[DFT-r2SCAN] Ru5Rh2Al7 (space group P2/m, no. 10), Fe replacing Rh (Fe_Rh), 1 out of 4: energy of substitution = 1.5 eV
[DFT-r2SCAN] In2AlPSb2 (space group P3m1), neutral In-on-Al antisite (next to 4 Sb), 48-atom cell: mean radial displacement of the defect's first coordination shell (positive outward) = 0.113 angstrom, largest displacement magnitude among host-lattice atoms = 0.146 angstrom
[PET-MAD-S 1.6+D3(BJ) (machine-learned potential)] RhPoBr (space group C2/m, no. 12), two-dimensional crystal, number of layers: 1: E_form = -0.4 eV/atom
[DFT-r2SCAN] Sc3RhCo2Ge3 (010) (space group Amm2, no. 38), 16.6 Å thin film: density of electronic states g(E) within roughly 0.2 eV on either side of the Fermi level = 0.652 states/eV per atom
[DFT-HSE06] Ag3Cu4 (space group Cm, no. 8): calculated energy gap = 0.0 eV
[DFT-HSE06] BaTiO3 (space group Amm2), Au substituting for Ti, 1 in 6: calculated HOMO-LUMO gap = 1.790 eV, net spin magnetic moment per cell = 1 Bohr magnetons, highest spin moment of any atom = 0.401 Bohr magnetons
[DFT-PBEsol] Hf4GaGeC2 (space group P-6m2, no. 187): minimum optical phonon frequency ω_min at the Γ point (imaginary modes negative) = 56.31 cm-1
[DFT-r2SCAN] Pd8AuSn6 (space group R-3, no. 148), neutral Pd self-interstitial (Pd_i), calculated in a cell of 30 atoms: density of electronic states g(E) within roughly 0.4 eV on either side of the Fermi level = 0.364 states/eV per atom
[SevenNet-l3i5 (machine-learned potential)] zirconium monosulfide (space group P4/nmm, no. 129), N replacing S (N_S), 1 out of 16: energy of substitution = -0.6 eV
[DFT-HSE06] Ga3Al3NAs5 (space group Pm, no. 6), neutral As vacancy defect (v_As) (site 4 of 5), 24-site supercell, all Δμ = 0 relative to the elemental phases (remark: doubtful: it includes the strain energy of another functional's geometry): formation energy = 3.2 eV
[DFT-r2SCAN] WRu2Ga (space group P4/mmm), Sn substituting for Ga, 1 in 8: a-axis length = 2.981 angstrom, unit-cell parameter c = 6.411 angstrom, average distance from the dopant site to its 8 nearest neighbors = 2.641 angstrom, relative change in volume per atom = 1.305 %
[DFT-r2SCAN] MgZr2Sn (space group I4/mmm, no. 139): volume per atom = 22 Å³ per atom
[optPBE-vdW] YZn6Ga2 (space group P4/mmm, no. 123), neutral Y vacancy defect (v_Y), calculated in a cell of 36 atoms (remark: doubtful): density of electronic states g(E) within roughly 0.4 eV on either side of the Fermi level = 0.273 states/eV per atom
[DFT-r2SCAN] ZrTi2VN4 (space group F222, no. 22), neutral vanadium-on-Ti antisite (site 2 of 2), calculated in a cell of 32 atoms: density of electronic states g(E) within roughly 0.4 eV on either side of the Fermi level = 0.418 states/eV per atom, spin polarisation near the Fermi level = 6.59 %, net spin magnetic moment per cell = 1.892 Bohr magnetons, highest spin moment of any atom = 1.905 Bohr magnetons
[DFT-PBEsol] half-Heusler HfNiSi: birefringence (ne − no) = 0.000
[DFT (LDA)] In2PbF4, neutral Pb-on-In antisite (Pb_In) in a sheet, calculated in a cell of 28 atoms (remark: doubtful): net spin magnetic moment per cell = 0.333 Bohr magnetons, highest spin moment of any atom = 0.226 Bohr magnetons
[DFT-PBEsol] CdAlBiTe (space group Cm, no. 8): B0 = 42 GPa
[r2SCAN+rVV10] CaZn2GaAl (space group Imm2), (100) surface, 6.1 Å film (remark: doubtful: it includes the strain energy of another functional's geometry): surface energy σ = 1.3 J m-2
[MN15] Ag2ZnZrSe4 (space group Fmm2, no. 42): median energy of optical excitations = 6.649 eV
[DFT-r2SCAN] LaTa6Sn6 (space group P6/mmm, no. 191), neutral Ta vacancy defect (v_Ta), 26-site supercell, all Δμ = 0 relative to the elemental phases: formation energy = 2.2 eV
[DFT-PBEsol] Ti4SbN2S (11-20) (space group P-6m2, no. 187), 7.9 Å thin film: surface energy σ = 1.8 J m-2
[DFT-PBEsol] LaFeIrSi2 (100) (space group I-4m2, no. 119), 10.2 Å thin film: surface energy σ = 2.0 J m-2
[r2SCAN+D3(BJ)] Ca2ZnO3 (space group Cmc21): calculated minimum direct band gap = 3.198 eV
[DFT-r2SCAN] CaMgAu4In2 (space group C2/m, no. 12): volume per atom = 20 Å³ per atom